First-principles data

Formula & Space group & System & Method & Remark & Result \\
\hline
C_Si near the 4H-SiC(1$\bar{1}$00)/SiO$_{2}$ interface & - & 1.3 Å from interface 2 inside the 4H-SiC, coordinated by 3 C and 1 O & hybrid DFT (HSE06) & one site in one model; one charge is only metastable; this method missed its lab check; includes rebonding & vertical transition level for charge -2 to -1 above the VBM of 4H-SiC 2.52 eV; lattice relaxation energy following the vertical -2 → -1 transition 0.93 eV; offset ΔQ of the potential energy minima in the configuration coordinate diagram, -1/-2 6.7 amu^½ Å \\
polar orthorhombic (Pca21) Hf0.5Zr0.5O2 with Sr on 3.12% of the cation sites and compensating vacancies on 1.56% of the O sites & - & (111) film at -1% biaxial strain, one quasi-random Zr16Hf15SrO63 cell, lowest unconstrained path found for polarization reversal in 32 formula units & r2SCAN+rVV10 & not checked against measurements & ferroelectric switching barrier 40.2 meV per formula unit \\
sphalerite zinc telluride & - & Te vacancy ($\mathrm{V_{Te}}$), M$_{tot}$ = 1 μ_B at q = +1, M$_{tot}$ = 0 μ_B at q = 0 & DFT (r2SCAN) & one charge is never the lowest (negative U); such energies were too low in their lab check & vertical emission energy for radiative electron capture at charge state +1 0.20 eV; vertical photoionization energy for hole emission from charge state +1 1.60 eV \\
Cu (copper) & Fm$\bar{3}$m & cleavage along a (111) plane doped with Bi at Cu sites, Γ_Bi = 2.01 nm⁻² (1 per 9 primitive 2D cells), cell charge q = 0, cleaved between atomic planes spaced by 2.06 Å & DFT (r2SCAN) & this method missed its lab check & change in relaxed work of separation per Bi atom (bulk-to-surface segregation energy, negative if embrittling) -2.91 eV; relative change in relaxed cleavage energy compared with the pristine crystal -29.8 % \\
gaseous ZnCpCl & - & name: chloro(cyclopentadienyl)zinc & binary-encounter-Bethe (BEB) theory on G0W0 levels//ωB97X-D3(BJ) & not checked against measurements & σ$_{ion}$ (total, electron impact, 70 eV) 17.3 Å²; σ$_{ion}$ (total, electron impact, 100 eV) 17.0 Å²; σ$_{ion}$ (total, electron impact, 200 eV) 13.9 Å²; σ$_{ion}$ (total, electron impact, 500 eV) 8.56 Å²; σ$_{ion}$ (total, electron impact, 1000 eV) 5.33 Å² \\
PtSSe (Se-Pt-S from the bottom) on HfS$_{2}$ bilayer with the top layer displaced halfway from the AbC AbC toward the AbC BcA stacking & - & stacking sequence read from the bottom up, capital letters denote anions, lattice-matched by strain & optB86b-vdW & not checked against measurements & ΔV (top vacuum − bottom vacuum) -670.5 mV \\
Al(CH$_{3}$CH(CH$_{2}$)CH$_{3}$)2Cp adsorbed on the Al/Ru-terminated RuAl(110) surface & - & - & detailed balance with unit sticking on r2SCAN+rVV10//rev-vdW-DF2 & the same calculation in rev-vdW-DF2 missed its lab check on binding energies; an adsorbate's ring lies on the surface, and has nearly left its metal; the slab's lower magnetic state isn't used & log10 of the desorption rate constant in s⁻¹ at 200 °C -20.5; log10 of the desorption rate constant in s⁻¹ at 300 °C -13.2; log10 of the desorption rate constant in s⁻¹ at 400 °C -8.0 \\
zinc-blende GaP & F-43m & P on Ga's site, charge -1, spin 1/2, about C3v symmetry, nucleus: Ga with 4 P at 2.36 Å, 7.77 Å from the atom with the most spin, mean of 6 alike & hybrid DFT (HSE06) & the isotropic part lacks core polarization & principal value of A(⁶⁹Ga) closest to zero 43.5 MHz; ⁶⁹Ga A-tensor eigenvalue of intermediate magnitude 43.8 MHz; largest-magnitude principal value of the ⁶⁹Ga hyperfine tensor 46.9 MHz \\